compound	case	theory	remark	surface stress f along the 5.21 Å cell axis (f > 0 for tension) [N/m]	surface stress component perpendicular to the 5.21 Å axis (positive in tension) [N/m]	shear surface stress abs(f12) (axis 1 along the 5.21 Å lattice vector) [N/m]
isolated slab with 7 metal-atom layers built from bulk P21/c Hf0.5Zr0.5O2 in the (-101) orientation	Hf and Zr in alternate planes, bare	r²SCAN+rVV10	not checked against measurements	-3.85	1.44	0.19